{"compound": "SrAu6In2Al2", "space_group": "C2/m", "method": "r2SCAN", "ωp [eV]": 5.32, "Fermi-surface rms average of vF [×10⁵ m/s]": 8.17, "product of electrical resistivity ρ and carrier mean free path λ [×10⁻¹⁶ Ω m²]": 15.5, "minimum plasma energy ħω_p [eV]": 4.29, "maximum Drude plasma frequency [eV]": 6.38, "resistivity–mean free path product along the best axis [×10⁻¹⁶ Ω m²]": 11.7}